Computed values

| Formula | Symmetry | Case | Theory | Remark | Result |
|---|---|---|---|---|---|
| TaVO<sub>5</sub> | Pnma | point defect Ag<sub>V</sub>, sublattice concentration 1/4 | r2SCAN+rVV10 | - | total magnetic moment per cell 2 Bohr magnetons; maximum spin magnetic moment on a single atom 0.430 Bohr magnetons |
| GaAlBP<sub>3</sub> | P3m1 | point defect V<sub>P</sub>[0] (site 1 of 6), 48-site supercell | HLE16 | - | total magnetic moment per cell 1.004 Bohr magnetons; maximum spin magnetic moment on a single atom 0.459 Bohr magnetons |
| LiMnO4 | Cmcm | neutral Mn-on-Li antisite, 48-atom cell | PBEsol | doubtful: the moment doesn't fit the electron count, so bands are partly filled on this k-mesh | total magnetic moment per cell 5.101 Bohr magnetons; maximum spin magnetic moment on a single atom 2.974 Bohr magnetons |
| Ca2Bi2Se5 | P-3m1 | Mg substituting for Bi, 1 in 8 | OFR2 | doubtful: the moment doesn't fit the electron count, so bands are partly filled on this k-mesh | total magnetic moment per cell 0.545 Bohr magnetons; maximum spin magnetic moment on a single atom 0.059 Bohr magnetons |
| Cs<sub>2</sub>MoF<sub>5</sub> | P4/mmm | point defect V<sub>F</sub>[0] (5-fold site), 32-site supercell | PBEsol | - | total magnetic moment per cell 1 Bohr magnetons; maximum spin magnetic moment on a single atom 2.741 Bohr magnetons |
| cesium tetrafluoroaurate (CsAuF<sub>4</sub>) | C2/m | point defect Mg<sub>Au</sub> (site 2 of 2), sublattice concentration 1/4 | r2SCAN | - | total magnetic moment per cell 1 Bohr magnetons; maximum spin magnetic moment on a single atom 0.166 Bohr magnetons |
| Si<sub>8</sub>C<sub>7</sub>Ge | F-43m | point defect C<sub>i</sub>[0], 64-site supercell | r2SCAN+rVV10 | - | total magnetic moment per cell 2.01 Bohr magnetons; maximum spin magnetic moment on a single atom 0.313 Bohr magnetons |
| In<sub>5</sub>Al<sub>2</sub>PAs<sub>6</sub> | Imm2 | point defect As<sub>i</sub>[0], 28-site supercell | HSE12 | doubtful | total magnetic moment per cell 1 Bohr magnetons |